First-principles data

tetragonal Ba2 Bi1 Nb1 O6 (space group P4/mmm, No. 123) by rSCAN → DOS near E$_{F}$ (about ±0.2 eV) 0.107 states/eV per atom
rhombohedral Fe4 Pb1 Si3 (space group R3, No. 146) by rSCAN → DOS near E$_{F}$ (about ±0.2 eV) 0.697 states/eV per atom, spin polarization near E$_{F}$ -49.39 %, maximum spin magnetic moment on a single atom 1.917 μB
Mo1 S4 Sn1, two-dimensional structure, lattice parameters set to ZrSnS$_{4}$ values by LDA (remark: doubtful) → DOS near E$_{F}$ (about ±0.2 eV) 0.391 states/eV per atom
hexagonal Ge1 Hf1 Rh1 (space group P$\bar{6}$2m, No. 189) by r²SCAN → DOS near E$_{F}$ (about ±0.2 eV) 0.576 states/eV per atom
monoclinic As1 Ga1 In1 N1 (space group Pm, No. 6), uniaxial strain ∥ [010]: -0.5% by GGA-PBEsol → DOS near E$_{F}$ (about ±0.2 eV) 0.113 states/eV per atom, E$_{strain}$ 0.172 meV per atom, uniaxial normal stress (compression negative) -0.515 GPa
tetragonal Hf2 Ni1 (space group I4/mcm, No. 140) by GGA-PBE → DOS near E$_{F}$ (about ±0.2 eV) 0.959 states/eV per atom
TiCo4Al (space group F-43m) by r²SCAN → DOS near E$_{F}$ (about ±0.2 eV) 1.066 states/eV per atom
orthorhombic palladium monosilicide, (001) in-plane biaxial strain of +0.75% by rev-vdW-DF2 → DOS near E$_{F}$ (about ±0.2 eV) 0.287 states/eV per atom